At the PBEsol ΔSCF on r²SCAN+rVV10 geometries level, a C atom (in C2H5OSb; bonded to 3 H and C) of the adsorbed product of the step O-H* + O-Sb(OEt)2* → (O)2Sb(OEt)* + EtOH (earlier: Sb(OEt)3 binds at O-H and loses OEt as EtOH) on a-SiO₂ functionalized with OH at 4.1 groups/nm² (at a coverage of 0.69/nm²) (remark: not checked against measurements; one small patch, and a learned potential made the glass; the surface is metastable, as it has a lower form; the product may have lower forms; less sure, as electrons probably drifted into a level that the hole pulls down) shows a core-level C 1s binding-energy shift (relative to C bonded to 3 H and C in gaseous Sb(OEt)3) of -0.19 eV.